Compound & Case & Functional & Remark & Result \\
\hline
Si on Hf's site near the interface of amorphous HfO2 on amorphous SiO2 & 0.3 Å into the amorphous HfO2 from interface 2, at a site bonded to 7 O & DFT (r2SCAN) & one site in one model; the glass itself may hold the carrier; not converged with the cell's size; the same calculation in HSE06 missed its lab check & transition level above valence band of amorphous HfO2 (0/-2) 4.16 eV \\
an O vacancy with added H near the interface of amorphous HfO2 on amorphous Al2O3 & 5.0 Å into the amorphous Al2O3 from interface 1 & HISS & one site in one model; the passivant doesn't stay bonded at the defect; includes a wider rearrangement of the stack; an unsure charge correction; its depth differs with its charge; the same calculation in HSE06 missed its lab check & transition level above valence band of amorphous HfO2 (+3/+1) 3.85 eV \\